First-principles data

GaAl2Se3 (gallium aluminum selenide) (space group P-3) / G0W0 from r2SCAN (with r2SCAN's spin-orbit coupling added) / calculated spin-orbit-corrected G0W0 minimum direct gap 2.95 eV / calculated G₀W₀+SOC gap difference E_g(direct) − E_g(fundamental) 0.37 eV